Computed values

Q: What does DFT-PBE give for a K-for-Na substitution (K_Na) in rhombohedral NaLuS2 (sodium lutetium sulfide) in R-3m, no. 166 (1 of 7 replaced)?
A: The substitution energy E_sub is 0.12 eV.

Task: estimate the DFT-PBE result for a Pb-for-Ga substitution (Pb_Ga) (site 1 of 2) in trigonal In2GaAs3 in P3m1, no. 156 (1 of 6 replaced) (remark: doubtful).
Answer: substitution energy E_sub 0.82 eV

Q: What does PBE+D3 give for Te substituting for Sb in Al5As3Sb2 in C2 (1 in 6) (remark: doubtful: it includes the strain energy of another functional's geometry)?
A: The substitution energy E_sub is 0.22 eV.

Q: What does DFT-PBE give for a Cd-for-Li substitution (Cd_Li) in cubic lithium sulfide (1 of 32 replaced)?
A: The substitution energy E_sub is 3.38 eV.